Simulation summary

Formula & Symmetry & Theory & Remark & Result & experimental value \\
\hline
B1 KCl & - & LDA & - & maximum Gamma-point phonon wavenumber with the LO-TO correction 222 cm-1; LO phonon frequency at Γ 222 cm-1 & zone-centre LO phonon = 211 cm⁻¹ (at 77 or 295 K) \\
spinel ZnFe2O4 & Fd-3m & r²SCAN & with HSE06's ε∞ & maximum Gamma-point phonon wavenumber with the LO-TO correction 656 cm-1 & - \\